First-principles data

rutile TiO2 with 1 Ga for Ti and 1 Ta for Ti in 8 formula units, lowest arrangement found, stress-free, space group Cm, the ideal rutile cell's axes a ≤ b
functional: r2SCAN+rVV10
remark: not checked against measurements
cell parameter a: 4.601 angstrom
unit cell parameter b: 4.601 angstrom
c-axis lattice constant: 2.971 angstrom
V/Z: 31.44 Å3
largest deviation of α, β or γ from 90°: 0.2 deg

silanol-terminated SiO₂ (α-cristobalite, (101) face) with 4.9 single ≡Si–OH sites per nm², Cl atom (in Cl3H3MoN2; bonded to Mo; one of 2 alike) of the adsorbed product of the step O-MoCl4* + N2H4 → O-MoCl3(NHNH2)* + HCl (earlier: MoCl5 binds at O-H and loses Cl as HCl), adsorbed at a surface density of 0.61 × 10¹⁴ per cm²
functional: r2SCAN+rVV10
remark: the product may have lower forms
bonded Cl–Mo distance: 2.28 angstrom
height above the topmost non-hydrogen atom of the adsorbate-free surface: 2.1 angstrom

a-InGaZnO₄ (cooling rate 3 K/ps), O atom (bonded to 1 In, 1 Ga and 1 Zn; 3.20 Å from the defect) at interstitial H (charge -1; as a hydroxyl; nearest metals In at 2.3 Å, Ga at 2.5 Å, In at 2.5 Å, Ga at 2.8 Å and Zn at 3.0 Å)
functional: LAK on r2SCAN geometries
remark: such values missed their lab check; a learned potential made the glass; metals trap two of the electrons, and in HSE06 such forms are almost never as stable as charge +1
¹⁷O NMR quadrupolar coupling parameter C_Q: 5.21 MHz

tricarbonyl(2,3-dimethylbutadiene)ruthenium adsorbed on Si(100)-(2×1), with one OH and one H on each dimer, and every OH on the same side of the row, molecular adsorption, coverage 0.85 nm⁻²
functional: r2SCAN+rVV10
net atoms-in-molecules (Bader) charge on the adsorbate: -0.01 e
adsorption-induced change in vacuum level, ΔE_vac: -0.05 eV

α-aluminium oxide (R3̄c), Ru_Al defect, N↑ − N↓ equivalent to 1 μB at q = -4 and 0 μB at q = -5
functional: HSE06
remark: one charge is never the lowest (negative U); an unsure charge correction; such barriers missed their lab check, and real ones can be far lower
ΔE_b for electron capture, q = -4 (classical, from potential energy curves along the configuration coordinate): 0.10 eV
E_b (Marcus), electron capture, q = -4: 0.10 eV

polar orthorhombic (Pca21) ZrO2 with Be on 3.12% of the cation sites and compensating vacancies on 1.56% of the O sites, stress-free, one quasi-random Zr31BeO63 cell
functional: r2SCAN
remark: not checked against measurements
mean electronic dielectric constant: 4.94

a-HfO₂ (6.7 OH/nm²), reaction O-H* + MoO2Cl2 → O-MoO2Cl* + HCl at a full inhibitor layer of aniline (bound by aniline + OH* → C6H6N* + H2O; 4.2 per nm²), less one molecule per cell,, cell footprint 1.19 nm²
functional: r2SCAN+rVV10
remark: one patch of a glass that a learned potential made
Bader charge on the reacting O atom in the transition state: -1.17 e
Bader charge on the reacting H atom in the transition state: 0.47 e
Bader charge on the reacting Mo atom in the transition state: 2.63 e
Bader charge on the reacting Cl atom in the transition state: -0.49 e

atomic B on the ferromagnetic Co(0001) surface, 2.1 B atoms/nm², most stable site
functional: BEEF-vdW on rescaled rev-vdW-DF2 geometries
remark: the same calculation in rev-vdW-DF2 missed its lab check on pure metals
B chemisorption energy (gas ref. BH₃ − 3/2 H₂, exothermic negative): -0.09 eV

hydrogen outdiffusion at the molybdenum (110) surface, absorbed H (up to 2.15 Å deep) to adsorbed, each in its lowest-energy site, 1.8 atoms/nm²
functional: RPBE on rescaled rev-vdW-DF2 geometries
overall activation energy (no ZPE): 0.02 eV

bixbyite indium sesquioxide, Pt_In defect, In site with S₆ symmetry, charge state +1, free-carrier scattering neglected, defect concentration 1 × 10²⁰ cm⁻³
functional: PBEsol (partly with r2SCAN force constants) + T-matrix and Boltzmann transport
remark: the same calculation in r2SCAN missed its lab check on dopants that give free carriers; the defect's scattering is probably a little low
⟨τ_ph-def⁻¹⟩ at 0.5 THz: 0.030 ns⁻¹
⟨τ_ph-def⁻¹⟩ at 1 THz: 0.43 ns⁻¹
⟨τ_ph-def⁻¹⟩ at 1.5 THz: 1.9 ns⁻¹
⟨τ_ph-def⁻¹⟩ at 2 THz: 5.8 ns⁻¹
⟨τ_ph-def⁻¹⟩ at 3 THz: 22 ns⁻¹
⟨τ_ph-def⁻¹⟩ at 4 THz: 28 ns⁻¹

CH₃CCH₂N(CH₃)CH₃* dissociation into N(CH₃)₂* and CH₃CCH₂* on the Ni/Si-terminated NiSi(111) surface
functional: optB88-vdW//rev-vdW-DF2
remark: not checked against measurements
Δ_rE for separately adsorbed species: -1.02 eV

SiClI₂_ads → SiClI_ads + I_ads on silicon-terminated tetragonal MoSi₂(112)
functional: optB88-vdW//rev-vdW-DF2
remark: not checked against measurements
Δ_rE for separately adsorbed species: -0.48 eV